{"compound": "monoclinic Hf2Cr2Si2C", "space_group": "C2/m, no. 12", "method": "DFT-r2SCAN", "electrons per atom (filled shells, C 2p)": 3.3, "band centre from the Fermi level (filled shells, C 2p) [eV]": -4.27}
{"compound": "trigonal PbTiWO6", "space_group": "P-31c, no. 163", "method": "DFT-r2SCAN", "electrons per atom (filled shells, Pb 6s)": 1.9, "band centre from the valence band top (filled shells, Pb 6s) [eV]": -5.82, "electrons per atom (filled shells, Pb 6p)": 0.7, "band centre from the valence band top (filled shells, Pb 6p) [eV]": -4.22, "electrons per atom (filled shells, Ti 3d)": 1.9, "band centre from the valence band top (filled shells, Ti 3d) [eV]": -4.32}
{"compound": "cubic Au4BiSb3", "space_group": "Pm-3m, no. 221", "method": "DFT-r2SCAN", "electrons per atom (filled shells, Sb 5s)": 1.9, "band centre from the Fermi level (filled shells, Sb 5s) [eV]": -9.29, "electrons per atom (filled shells, Sb 5p)": 3.4, "band centre from the Fermi level (filled shells, Sb 5p) [eV]": -3.38}
{"compound": "tetragonal Li2NpPuN4", "space_group": "I-4m2, no. 119", "method": "DFT-r2SCAN", "electrons per atom (filled shells, Np 6d)": 1.9, "band centre from the valence band top (filled shells, Np 6d) [eV]": -3.77, "electrons per atom (filled shells, Np 5f)": 3.7, "band centre from the valence band top (filled shells, Np 5f) [eV]": -1.79, "electrons per atom (filled shells, Pu 6d)": 1.8, "band centre from the valence band top (filled shells, Pu 6d) [eV]": -3.52}
{"compound": "monoclinic CaTiV(PO4)3", "space_group": "Cc, no. 9", "method": "r2SCAN+U", "electrons per atom (filled shells, O 2p)": 5.0, "band centre from the valence band top (filled shells, O 2p) [eV]": -4.72}
{"compound": "Ba2PdAg3In4", "space_group": "P-4m2", "method": "DFT-r2SCAN", "electrons per atom (filled shells, Ba 5p)": 6.0, "band centre from the Fermi level (filled shells, Ba 5p) [eV]": -13.82, "electrons per atom (filled shells, Pd 4d)": 9.4, "band centre from the Fermi level (filled shells, Pd 4d) [eV]": -2.79, "electrons per atom (filled shells, Ag 4d)": 9.8, "band centre from the Fermi level (filled shells, Ag 4d) [eV]": -5.03}
{"compound": "ScRuIrAl", "space_group": "F-43m", "method": "DFT-r2SCAN", "electrons per atom (filled shells, Al 3p)": 2.1, "band centre from the Fermi level (filled shells, Al 3p) [eV]": -3.32}
{"compound": "C11H11NO4S", "space_group": "P-1", "method": "r2SCAN+rVV10", "electrons per atom (filled shells, C 2p)": 2.8, "band centre from the valence band top (filled shells, C 2p) [eV]": -5.08, "electrons per atom (filled shells, H 1s)": 0.6, "band centre from the valence band top (filled shells, H 1s) [eV]": -5.53, "electrons per atom (filled shells, O 2p)": 4.7, "band centre from the valence band top (filled shells, O 2p) [eV]": -4.02}
{"compound": "triclinic C17H12N2O", "space_group": "P-1, no. 2", "method": "r2SCAN+rVV10", "electrons per atom (filled shells, C 2p)": 2.8, "band centre from the valence band top (filled shells, C 2p) [eV]": -4.89, "electrons per atom (filled shells, H 1s)": 0.7, "band centre from the valence band top (filled shells, H 1s) [eV]": -5.68, "electrons per atom (filled shells, O 2p)": 4.2, "band centre from the valence band top (filled shells, O 2p) [eV]": -4.68}
{"compound": "tetragonal HfZr4TiSi4", "space_group": "P4/m, no. 83", "method": "DFT-r2SCAN", "electrons per atom (filled shells, Si 3p)": 3.0, "band centre from the Fermi level (filled shells, Si 3p) [eV]": -3.07}
{"compound": "monoclinic Hf3ZnAl3", "space_group": "C2/m, no. 12", "method": "DFT-r2SCAN", "electrons per atom (filled shells, Hf 5d)": 3.2, "band centre from the Fermi level (filled shells, Hf 5d) [eV]": -1.83, "electrons per atom (filled shells, Zn 3d)": 9.9, "band centre from the Fermi level (filled shells, Zn 3d) [eV]": -7.78, "electrons per atom (filled shells, Al 3p)": 2.4, "band centre from the Fermi level (filled shells, Al 3p) [eV]": -3.07}
{"compound": "rhombohedral Nb2W3Mo2", "space_group": "R-3m, no. 166", "method": "DFT-r2SCAN", "electrons per atom (filled shells, Nb 4d)": 4.2, "band centre from the Fermi level (filled shells, Nb 4d) [eV]": -2.47, "electrons per atom (filled shells, W 5d)": 4.9, "band centre from the Fermi level (filled shells, W 5d) [eV]": -2.60, "electrons per atom (filled shells, Mo 4d)": 5.2, "band centre from the Fermi level (filled shells, Mo 4d) [eV]": -2.50}